Computed values

When Sr3As2 (space group P-3m1) is calculated with r2SCAN+rVV10, the electron effective mass m* is 0.50 m_e.